Computed values

According to RPBE//r2SCAN+rVV10, the ligand transfer O* + SOBr2 → O-SOBr* + Br*, which hands Br to a top Si atom (originally bonded to 4 O) on amorphous SiO$_2$ presenting 1.4 free OH per nm² (periodic surface cell, 1.45 nm² in area) (remark: not checked against measurements; a lower path may exist; one patch of a glass that a learned potential made; the barrier may be largely the molecule's release from another site; the site is in a strained three-membered ring; the surface is metastable, as it has a lower form) has an activation barrier relative to the adsorbed state of 1.79 eV, an energy of the transition state relative to the isolated reactants of 2.05 eV, a backward reaction barrier of 1.77 eV and a maximum energy climb along the reaction path, from any state to a later one of 2.05 eV.
According to r2SCAN+rVV10, the etch step (*Si)2(*SiI)SiI + I(g) → Si-I-Si, with the radical bridging the two atoms whose bond has parted (I• breaking the Si-Si back bond) on (2×1) Si(100) with I on every dimer atom, one each (periodic surface cell, 1.18 nm² in area) (remark: this method missed its lab check on barriers; a higher saddle may lie on the way; a lower path may exist; includes the strain of a crowded layer; its electronic state is in doubt; semilocal DFT tends to lower or remove radicals' barriers; the saddle may be that of another motion) has an activation barrier relative to the adsorbed state of 1.54 eV, a backward barrier from an intermediate of 0.12 eV and a maximum energy climb along the reaction path, from any state to a later one of 1.54 eV.
According to HSE06-D3(BJ)//r2SCAN+rVV10 with a CCSD(T) cluster correction, the etch step (*Ge)(*Si)GeCl2 + Cl(g) → (*Ge)GeCl3 + *Si• (Cl• breaking the Ge-Si back bond, from the Ge side; once the site has reacted with 1 Cl2) on Si0.5Ge0.5(100)-(2×1), with one Cl on each dimer atom (at a site where one Ge atom starts bonded to Cl at 2.18, Cl at 2.27, Si at 2.44, Ge at 2.53 Å, 1.22 nm² cell) (remark: this method missed its lab check on barriers; includes the strain of a crowded layer; one random arrangement of the alloy; semilocal DFT tends to lower or remove radicals' barriers; the path was followed in a higher electronic state; the saddle may be that of another motion) has an activation barrier relative to the adsorbed state of 0.12 eV and a backward reaction barrier of 2.02 eV.
According to RPBE//r2SCAN+rVV10, the ligand transfer F* + AlCl2(CH3) → Cl* + AlFCl(CH3), which hands Cl to a top Si atom (originally bonded to 3 N and 1 F) on β-Si3N4(0001) with 6.0 F and 6.0 NH per nm² (1.50 nm² cell) (remark: r2SCAN+rVV10 missed its lab check on barriers; a higher saddle may lie on the way; a lower path may exist) has an activation barrier relative to the adsorbed state of 1.59 eV, an energy of the transition state relative to the isolated reactants of 1.60 eV and a reverse barrier from the adsorbed products of 1.14 eV.